Calculated properties

amorphous SiO2 with 4.1 OH per nm², carrying the product of O-H* + CoCp2 → O-Co(C5H5)* + CpH, reaction Co(C5H5)* + H2 → CoH* + CpH, 1.45 nm² cell | r²SCAN+rVV10 (remark: one patch of a glass that a learned potential made; the precursor's own reaction is doubtful; the slab has a lower form) | zero-point correction to the activation energy measured from the separated reactants 0.14 eV
bare W(110) slab, reaction C8H20NSi* + H2 → SiMe2(nBu)(NMe2) + H* at a full inhibitor layer of butyl(dimethylamino)dimethylsilane (bound by SiMe2(nBu)(NMe2) → SiC8H20N* + ½ H2; 2.0 per nm²), 1.48 nm² supercell | r²SCAN+rVV10 | zero-point correction to the activation energy measured from the separated reactants 0.11 eV